Calculated properties

At the transition-state theory on r2SCAN+rVV10 level, the reaction HfCp(NMe2)3 → C11H22HfN3* + H* (by C-H scission; HfCp(NMe2)3 = (cyclopentadienyl)tris(dimethylamido)hafnium) at a full inhibitor layer of butanethiol (bound by BuSH → C4H9S* + ½ H2; 6.1 per nm²), less one molecule per cell, on clean (111) facet of Cu (in-plane cell area 1.48 nm², pressure of the gas 10 Pa) (remark: not checked against measurements; a product has no bond to the surface, and might desorb; a surface atom is drawn up, over an unknown barrier; an unconfirmed saddle; assumes that the H is carried off; with estimated vibrations) shows a log10 of net reaction events per site per second at 150 °C, disregarding competing reactions of -26.7, a log10 of net reaction events per site per second at 250 °C, disregarding competing reactions of -22.1 and a log10 of net reaction events per site per second at 350 °C, disregarding competing reactions of -19.0.

At the HSE06 level, a Si dangling bond (backed by three Si, a centre of the Pb family) near the interface of SiO<sub>2</sub> on (110) silicon (model 2) (2.2 Å from interface 2 on the Si side) (remark: one site in one model; shallow levels aren't counted) shows a stable charge state at the Si VBM of 1 e and a q at E<sub>F</sub> = E<sub>CBM</sub> of Si of -1 e.

According to rev-vdW-DF2, F* + H<sub>2</sub>O* → OH* + HF* on Al-terminated θ-CuAl<sub>2</sub>(001) (remark: not checked against measurements) has a Δ<sub>r</sub>E for separately adsorbed species of 0.65 eV.

At the HSE06 + one-dimensional multiphonon theory level, Cd on Al's site in alpha-Al2O3 (R-3c) (net spin 2 μB at charge +1 and 1 μB at charge 0) (remark: the carrier changes its orbital on the way; such values missed their lab check badly, and real capture can be far faster) shows a hole-capture cross section of the 0 charge state at 300 K, direct multiphonon process of 2.2e-15 cm², a hole-capture cross section of the 0 charge state at 150 K, direct multiphonon process of 3e-15 cm², a hole-capture cross section of the 0 charge state at 450 K, direct multiphonon process of 1.8e-15 cm², a nonradiative hole capture coefficient at 300 K, direct multiphonon emission, for a centre initially in charge state 0 of 1.7e-08 cm³/s and an E<sub>a</sub> of the hole-capture cross-section σ<sub>p</sub>(T) around 300 K (initial charge state q = 0) of -0.01 eV.

At the transition-state theory on rev-vdW-DF2//r2SCAN+rVV10 level, the reaction O-SnMe(NMe2)2* + H2O → O-SnMe(NMe2)(OH)* + HNMe2 (co-reactant's ligand exchange; following O-H* + SnMe(NMe2)3 → O-SnMe(NMe2)2* + HNMe2; the grafted Sn is bonded to two O of the surface) on amorphous InGaZnO<sub>4</sub> with a surface OH concentration of 6.9 per nm² (1.16 nm² surface cell) (remark: r2SCAN+rVV10 missed its lab check on barriers; a higher saddle may lie on the way; one patch of a glass that a learned potential made) shows a common logarithm of the rate constant in s⁻¹ for the adsorbed reactant to cross the barrier at 400 °C of 8.4.

At the LDA on r2SCAN+rVV10 geometries level, a slab model of the monoclinic Hf<sub>0.5</sub>Zr<sub>0.5</sub>O<sub>2</sub> (111) surface (P21/c, free-standing, 8 cation layers) (alternating Hf/Zr layers, coverage of 4 H<sub>2</sub>O per 49 Å² surface cell on each side) (remark: not checked against measurements) shows a relative energy (references: bulk monoclinic P21/c and free H<sub>2</sub>O, 0 K) of -100.1 meV per cation.

At the r2SCAN + harmonic transition-state theory level, a Ge DB backed by three Ge atoms near the Ge(001)/SiO<sub>2</sub> interface (0.7 Å into the Ge from interface 1, total charge +1, reaction: Ge-H + H on an anion → bare Ge + H2) (remark: one path at one site in one model; the reactants have a lower arrangement; only H's modes are counted; no tunnelling; not checked against measurements) shows a deuterium kinetic isotope effect (k<sub>H</sub>/k<sub>D</sub>) on the forward rate constant at 125 °C of 3.9 and a deuterium kinetic isotope effect (k<sub>H</sub>/k<sub>D</sub>) on the forward rate constant at 400 °C of 2.4.

At the r2SCAN-D4/SMD//B3LYP-D4 with no outer waters level, the aqueous conversion of [Ce(C6H5O7)(H2O)6] (capped square antiprismatic, doublet, ligand bound by 1 alcohol OH and 2 carboxyl O, protonated at coordinated alcohol O) to [Ce(C6H5O7)(H2O)5] (dodecahedral, doublet, ligand bound by 3 carboxyl O, protonated at alcohol O) (balanced by liquid water; ligand, in any protonation state: citrate) (remark: not checked against measurements; Ce's f orbital was held fixed, which can move it by several kJ/mol) shows a standard Gibbs energy change at 25 °C of 1.4 kJ/mol.